Calculated properties

* PtTe<sub>2</sub> in P6<sub>3</sub>mc: SG4 near-Fermi-level density of states (DOS, window half-width ≈ 0.2 eV) 0.349 states/eV per atom
* BaO<sub>4</sub> in C2/c: vdW-DF-cx near-Fermi-level density of states (DOS, window half-width ≈ 0.2 eV) 1.203 states/eV per atom
* LaHf<sub>2</sub>Ir<sub>2</sub>(100) surface in I4/mmm, d<sub>slab</sub> = 6.7 Å: r2SCAN meta-GGA near-Fermi-level density of states (DOS, window half-width ≈ 0.2 eV) 0.966 states/eV per atom
* Mn<sub>2</sub>FeCo in R3m: r2SCAN meta-GGA near-Fermi-level density of states (DOS, window half-width ≈ 0.2 eV) 0.545 states/eV per atom, Fermi velocity averaged over the Fermi surface 4.095 10⁵ m/s, electron spin polarization in an energy window around E<sub>F</sub> -43.41 %, largest atomic spin magnetic moment 3.724 Bohr magnetons
* WRh<sub>8</sub>, (110) surface slab, parent-cubic {100} orientation, with a thickness of about 11 Å: vdW-DF-cx near-Fermi-level density of states (DOS, window half-width ≈ 0.2 eV) 1.201 states/eV per atom
* Ti<sub>4</sub>AuIn<sub>3</sub>(110) surface in P4/mmm, d<sub>slab</sub> = 6.2 Å: DFT (PBEsol) near-Fermi-level density of states (DOS, window half-width ≈ 0.2 eV) 1.337 states/eV per atom
* Au3Al2 in R-3m, (0001) surface, 10.3 Å film: OFR2 near-Fermi-level density of states (DOS, window half-width ≈ 0.2 eV) 0.296 states/eV per atom
* ZrNbAlC in P-3m1: DFT (PBEsol) near-Fermi-level density of states (DOS, window half-width ≈ 0.2 eV) 0.333 states/eV per atom, Voigt–Reuss–Hill shear modulus 109.5 GPa, E<sub>Hill</sub> 265.8 GPa, elastic stiffness coefficient c<sub>11</sub> 301.9 GPa, elastic stiffness coefficient c<sub>12</sub> 77.07 GPa, elastic stiffness coefficient c<sub>13</sub> 92.64 GPa